Computed values

AM05 run on zinc blende magnesium selenide, Mn_Mg, 1 in every 27 substituted (remark: doubtful: it includes the strain energy of another functional's geometry) finished: substitution energy = 2.10 eV
PET-MAD-S 1.6 (machine-learned potential) run on half-Heusler HfRhAs [F4̄3m] finished: modulus of rigidity (Hill average) = 55.16 GPa, polycrystalline Young's modulus (Hill) = 147.3 GPa, elastic modulus C11 = 200.7 GPa, elastic modulus C12 = 123.3 GPa, elastic modulus C44 = 69.98 GPa, Poisson's ratio (Hill) = 0.335
DFT-PBEsol run on ZrTa₂Ru₄Ga [C2/m] finished: electronic DOS in a window of about ±0.4 eV centered on the Fermi energy = 0.585 states/eV per atom, mixing energy relative to Zr₃Ru₄Ga and Ta₃Ru₄Ga in the R3̄m structure = -13.60 meV/atom
DFT-HSE06 run on wurtz-stannite Ag₂CdSiS₄, vanadium substitutional on Cd, 1 in every 4 substituted finished: a = 7.784 Å, length of lattice vector b = 7.004 Å, c-axis lattice parameter = 6.556 Å, average distance from the dopant site to its 4 nearest neighbors = 2.469 Å, volume change per atom = -0.777 %
TM run on HgGa₄P₄Se [R3m] finished: CBM effective mass = 0.10 m_0
DFT-r2SCAN run on V₃WMn₄ [Pmmm], Vac_V⁰ (14-fold site), 32 atoms/cell finished: mean outward NN displacement Δr around the defect = -0.008 Å, largest displacement of a host atom = 0.078 Å
r2SCAN+SOC run on LuAuIn [P31m], Ga_Au (next to 3 In and 6 Lu), 1 in every 9 substituted finished: electronic DOS in a window of about ±0.4 eV centered on the Fermi energy = 0.333 states/eV per atom
r2SCAN+D3(BJ) run on KCaAs [P4/nmm] (remark: doubtful: it includes the strain energy of another functional's geometry) finished: heat of formation = -1.04 eV/atom